HSE06 run on (001) monoclinic SrYO surface (space group #12), 7.8 Å film finished: calculated band gap = 0.00 eV
PBEsol run on (110) tetragonal V3Rh2Pt surface (space group #123), 5.7 Å film finished: calculated band gap = 0.00 eV
HSE06 run on LaRh2CoGa4 (space group R-3m), (11-20) surface, 10.4 Å film finished: calculated band gap = 0.00 eV
HSEsol run on Zn2GaPN4 (space group I-4), (100) surface, 4.5 Å film finished: calculated band gap = 1.75 eV
HSE06+D3(BJ) run on monoclinic VSn4Se10 (space group #12) finished: calculated band gap = 0.00 eV
r²SCAN run on (11-20) trigonal Rb2LiCoCl6 surface (space group #164), 13.7 Å film finished: calculated band gap = 1.50 eV
HSE06 run on rhombohedral Au2AgZn (space group #166) finished: calculated band gap = 0.00 eV
HSE06 run on Pt5Ni (space group Cmmm), (010) surface, 5.8 Å film finished: calculated band gap = 0.00 eV
PBEsol run on TiMnRhGe, (110) surface slab, about 13 Å thick, with Pb for the outermost Ge finished: calculated band gap = 0.00 eV
PBEsol run on monoclinic SnPbHgO2Cl2 (space group #8) finished: calculated band gap = 1.74 eV
HSE06 run on (001) tetragonal CuIn4 surface (space group #125), 5.8 Å film finished: calculated band gap = 0.00 eV
MS-B86bl run on Y2PtTe, (11-20) surface slab, about 12 Å thick (on the ordered crystal's own axes), with Ir for the outermost Pt finished: calculated band gap = 0.00 eV